| formula | symmetry | functional | result |
|---|---|---|---|
| trigonal Li2NbN2F | #164 | HSE06 hybrid DFT | theoretical minimum vertical gap between the valence and conduction bands 2.39 eV; ρ 4.34 g/cm^3; decomposition energy (negative if stable) 47 meV per atom |
| orthorhombic Cs4Sn2Ge7 | #42 | HSE06 hybrid DFT | theoretical minimum vertical gap between the valence and conduction bands 1.92 eV; bandgap calculated with spin–orbit coupling (SOC) 1.50 eV; ρ 4.14 g/cm^3; decomposition energy (negative if stable) 15 meV per atom |